1. bare Si(100) in the p(2×2) buckled-dimer reconstruction, F atom (in FS; bonded to S) of reacted SF4 (split into FS (on Si) and 3 × F (on Si)), coverage 0.85 per nm²: r2SCAN+rVV10 (remark: other products may be lower) length of the F–S bond 1.64 angstrom, height z (z = 0 at the top heavy atom of the adsorbate-free surface) 2.4 angstrom